## NbMo (Cmmm)
r²SCAN results
mean density of states in a window of roughly ±0.2 eV centred on EF: 0.653 states/eV per atom

## Be2Sc (No. 227), under 9 GPa
r²SCAN results
remark: doubtful
mean density of states in a window of roughly ±0.2 eV centred on EF: 0.411 states/eV per atom

## SnIn (No. 123)
MACE-MPA-0 (machine-learned potential) results
V/N: 27.4 Å³ per atom

## CaMgCuO3 (No. 44)
MACE-MPA-0 (machine-learned potential) results
remark: without LO-TO splitting
ω_max(Γ): 668 cm^-1

## CO2 (P6322)
HSE06@PBE results
calculated bandgap energy: 7.86 eV

## Nb2CP (No. 156)
r²SCAN results
mean density of states in a window of roughly ±0.2 eV centred on EF: 0.587 states/eV per atom
⟨vF⟩: 3.889 10⁵ m/s

## SnSi4CGe4 (R3m)
r²SCAN results
V/N: 20.4 Å³ per atom

## ReFe2Si (No. 225)
SevenNet-0 (machine-learned potential) results
V/N: 11.5 Å³ per atom

## Lu2GaAlO6 (R3)
SevenNet-0+D3(BJ) (machine-learned potential) results
compression modulus: 188 GPa

## ordered NiSi0.25Ge0.75 (No. 6), +2% strain along [010], no Poisson relaxation
r²SCAN results
average distance from each atom to its closest neighbor: 2.319 Å
distance from germanium to the closest atom in its first coordination shell: 2.329 Å
longest Ge bond length in the first coordination shell: 2.840 Å

## InGaS2 (R3m)
PBEsol+D3(BJ) results
formation energy: -0.69 eV per atom

## Ti2Cr2AlN3 (No. 186), -3% (0001) biaxial strain
GGA-PBE results
V/N: 10.4 Å³ per atom